Formula  Case  Method  Distance between Re and N [Å]
gaseous Re(NMe2)  name: (dimethylamido)rhenium  ωB97X-D3(BJ)  1.905